At the r²SCAN+rVV10 level, B₂CN₂ (Cm) shows a formation energy of -1.0 eV/atom.

According to r2SCAN, HfTiNi (Ima2) has a formation energy of -0.3 eV/atom.